Simulation summary

[r²SCAN ΔSCF on r²SCAN+rVV10 geometries] β-Si3N4(0001) with 6.0 NH2 and 6.0 NH per nm², N atom (in C4H13N2Si; bonded to 2 H and Si; accepting an H bond from N) of the adsorbed product of the step N-SiH2(NHtBu)* + NH2 → N-SiH(NH2)(NHtBu)* + H (earlier: SiH2(NHtBu)2 binds at N-H and loses NHtBu as tBuNH2), coverage 0.67 per nm² (remark: its lab check passed, but had no case like this; the product may have lower forms): N 1s core-level binding energy (CLBE, from the surface's pre-adsorption vacuum level, aligned to one measured peak) = 402.78 eV, N 1s chemical shift referenced to the substrate's own N 1s line = 2.36 eV, initial-state contribution to the substrate-referenced nitrogen 1s binding-energy shift = 1.11 eV, N 1s core-level shift from the substrate line (final-state part only) = 1.25 eV